Computed values

* Pd3Cu5Ru (Imm2, #44): SevenNet-0 (machine-learned potential) frequency of the lowest Γ-point optical mode (negative values denote imaginary frequencies) 90.88 cm-1
* Al3P2As (P3m1, #156), at 4 GPa: DFT (PBEsol) frequency of the lowest Γ-point optical mode (negative values denote imaginary frequencies) 68.94 cm-1, mean electronic dielectric constant ε_∞ 8.609, directionally averaged long-wavelength refractive index 2.934, birefringence Δn (n_e − n_o) 0.000
* In3Co4Mg (P4/mmm, #123): rVV10 frequency of the lowest Γ-point optical mode (negative values denote imaginary frequencies) 91.89 cm-1
* Sn3Co7 (C2/m, #12): MACE-MPA-0 (machine-learned potential) frequency of the lowest Γ-point optical mode (negative values denote imaginary frequencies) 44.64 cm-1
* KHBr2 (R-3m, #166): PET-OMat-S+D3(BJ) (machine-learned potential) frequency of the lowest Γ-point optical mode (negative values denote imaginary frequencies) 56.00 cm-1
* AgCu2Au (P4/mmm, #123): EAM (force field) frequency of the lowest Γ-point optical mode (negative values denote imaginary frequencies) 91.71 cm-1
* AlRhMg2 (P6_3/mmc, #194): HSE06 hybrid DFT frequency of the lowest Γ-point optical mode (negative values denote imaginary frequencies) 93.51 cm-1
* IrW3 (Pm-3n, #223): SOGGA frequency of the lowest Γ-point optical mode (negative values denote imaginary frequencies) 96.62 cm-1